Simulation summary

| compound | space group | case | method | remark | result |
|---|---|---|---|---|---|
| AgCoS2 | R-3m | - | r2SCAN meta-GGA | - | max. polar LO freq. 408 cm⁻¹ |
| K2SnS6O21 | P-3 | - | r2SCAN meta-GGA | - | phonon cutoff frequency 1437 cm⁻¹; highest Γ-point LO phonon wavenumber 1437 cm⁻¹ |
| TiMo(PO4)3 | R3c | - | HSE06 hybrid DFT | - | clamped-ion dielectric permittivity ε(∞) 3.54; refr. index 1.88; n_max − n_min 0.061; normal-incidence reflectance below the band gap 0.094; electronic polarizability αe 25.2 Å³ per formula unit |
| C3H12NNaO8P2 | P-1 | holes | HSE06 + SOC | The holes are so heavy that they may hop rather than move in bands, which the calculation assumes | maximum S²σ/τ at room temperature 2.7 ×10¹⁰ W/(m K² s); maximum S²σ/τ at 600 K 1.9 ×10¹⁰ W/(m K² s); maximum S²σ/τ at 900 K 1.5 ×10¹⁰ W/(m K² s) |
| C15 EuRh2 | - | - | DFT (PBEsol) | - | spin-resolved e-ph coupling parameter λ (minority spin) 0.31; minority-spin transport electron-phonon coupling constant 0.33 |
| HgBeTe2 | Pna21 | - | r2SCAN+rVV10 | - | single-axis rms displacement u_rms (Hg, 298 K) 0.149 angstrom; single-axis rms displacement u_rms (Be, 298 K) 0.116 angstrom; single-axis rms displacement u_rms (Te, 298 K) 0.107 angstrom |
| NaBa3SbO6 | R-3c | at T = 300 K | r2SCAN meta-GGA | - | lattice thermal conductivity (kL) 4.0 W/(m K); isotopically pure lattice thermal conductivity 4.0 W/(m K); lattice thermal conductivity of a polycrystal with 100 nm grains 2.6 W/(m K); phonon thermal diffusivity Dph 1.9 mm²/s; CV 2.12 MJ/(m³ K); anharmonic phonon line width in % of frequency (heat-capacity-weighted average) 2.1 |
| pseudobrookite-type CoTi2O5 | - | - | r2SCAN+U and HSE06 | - | max. polar LO freq. 878 cm⁻¹ |
| InSbO4 | P2_1/c | electrons as charge carriers | r2SCAN + SOC | - | absolute Seebeck coefficient S(T = 600 K) at doping level N = 1e+18 cm⁻³ -400 μV/K; absolute Seebeck coefficient S(T = 600 K) at doping level N = 1e+19 cm⁻³ -210 μV/K; absolute Seebeck coefficient S(T = 600 K) at doping level N = 1e+20 cm⁻³ -69 μV/K |
| ZnGeAsP | Cc | at T = 600 K | r2SCAN meta-GGA | - | lattice contribution to the thermal conductivity parallel to a 10 W/(m K); b-axis lattice thermal conductivity 9.4 W/(m K); lattice thermal conductivity along the c axis 10 W/(m K) |
| UB4O8 | C2/c | at T = 600 K | r2SCAN+U | - | cutoff frequency for 50% of the phonon heat transport 83 cm⁻¹; cutoff frequency for 90% of the phonon heat transport 591 cm⁻¹ |
| ordered BeTe0.5Se0.5 | P-4m2 | electrons as charge carriers | r2SCAN + SOC | - | (PF/τ)_max (300 K, abs(S) ≥ 100 μV/K) 2.7 ×10¹⁰ W/(m K² s); (PF/τ)_max (600 K, abs(S) ≥ 100 μV/K) 15 ×10¹⁰ W/(m K² s); (PF/τ)_max (900 K, abs(S) ≥ 100 μV/K) 37 ×10¹⁰ W/(m K² s) |